r2SCAN+SOC run on chantalite (CaAl2SiO8H4) finished: valence-band spin-splitting energy = 0.00 meV, valence-band spin-splitting coefficient α = 0.00 eV Å, conduction band spin-splitting energy = 0.00 meV, conduction band spin splitting parameter α_c = 0.00 eV Å
r²SCAN run on Y3Pt2Al3 intermetallic [Pnma] finished: mean Bader effective charge Q_B of Y = 1.63 e, mean Bader effective charge Q_B of Pt = -3.47 e, mean Bader effective charge Q_B of Al = 0.69 e